| crystal | space group | case | theory | result |
|---|---|---|---|---|
| NaLuTe2 | P3m1 | P3m1 order with 38% unlike pairs | r²SCAN | formation energy from the elements -1.31 eV atom⁻¹ |
| trigonal PbCdSnTe3 | P3m1 | - | r²SCAN | lattice parameter a 4.485 Å; unit-cell parameter c 10.92 Å; theoretical density 7.166 g/cc; ⟨dNN⟩ 3.132 Å; shortest Pb–neighbor distance in the first coordination shell 3.233 Å; longest Pb–neighbour distance in the first coordination sphere 3.268 Å |